DFT results

HSE predicts that the Zn–Cu complex (Zn_Al–Cu_i) in α-aluminum oxide (in its lowest form at each charge) (remark: the supercell may bias an open shell's anisotropy; not checked against measurements) has a lowest principal value of the elastic dipole tensor for q = +1, E_F = E_VBM (positive = expansive) of 14.1 eV, a second-largest principal value of the elastic dipole tensor P_ij at q = +1 with the Fermi level at the valence band edge (positive sign for expansion) of 18.4 eV and a maximum principal elastic dipole, charge +1, E_F − E_VBM = 0 (positive for expansion) of 39.3 eV.

r²SCAN gives the C–C complex (C_i–C_i) in 4H-silicon carbide (in its lowest form at each charge) (remark: not checked against measurements) a lowest principal value of the elastic dipole tensor for q = +1, E_F = E_VBM (positive = expansive) of 8.5 eV, a second-largest principal value of the elastic dipole tensor P_ij at q = +1 with the Fermi level at the valence band edge (positive sign for expansion) of 19.0 eV and a maximum principal elastic dipole, charge +1, E_F − E_VBM = 0 (positive for expansion) of 60.4 eV.